r2SCAN run on V2Mn5Co2Al3 (I-4m2) finished: density = 6.27 g/cm³, energy above competing phases = 64 meV/atom, cohesive energy = 4.12 eV/atom, states at Fermi level = 0.47 per eV per atom
r2SCAN+U run on BiMnAlO5 (Pbam) finished: density = 6.93 g/cm³, energy above competing phases = 15 meV/atom
r2SCAN run on manganese silicon nitride (MnSiN2) (I-42d) finished: density = 4.36 g/cm³, energy above competing phases = -56 meV/atom, cohesive energy = 5.41 eV/atom; vs lab value: MnSiN2 (β-NaFeO2 type, Pna21): density 4.22 g/cm³ (directly measured, not X-ray)
optB86b-vdW run on 1T-titanium diselenide finished: density = 5.30 g/cm³, energy above competing phases = -32 meV/atom, states at Fermi level = 0.32 per eV per atom; vs lab value: density 5.26 g/cm³ (hexagonal)
r2SCAN run on ScAlF6 (P312) finished: density = 3.35 g/cm³, energy above competing phases = 27 meV/atom, cohesive energy = 5.65 eV/atom
r2SCAN run on Ca3Sc4O8 (Cmcm) finished: density = 3.90 g/cm³, energy above competing phases = 76 meV/atom, cohesive energy = 6.38 eV/atom, states at Fermi level = 0.20 per eV per atom
r2SCAN run on Ba6Ru2NH12F (P4/mnc) finished: density = 5.42 g/cm³, energy above competing phases = 30 meV/atom, cohesive energy = 3.54 eV/atom
r2SCAN run on MgMo2N3 (P63/mmc) finished: density = 7.28 g/cm³, energy above competing phases = 54 meV/atom, cohesive energy = 5.39 eV/atom, states at Fermi level = 0.20 per eV per atom